Computed values

interstitial O at the asymmetric 70° grain boundary (10 -6 -4 1)/(8 -6 -2 -9) in hcp Ru (site ranked 41 of 137 from the most stable by a learned potential, 0.99 solute atoms per nm²) was studied in DFT-r2SCAN (remark: it moved off that site as it relaxed), where its nearest-neighbor O-Ru distance (shortest) equals 2.02 Å, its Bader charge of the O solute equals -0.98 e and its Voronoi cell volume of the O solute equals 10.7 Å3.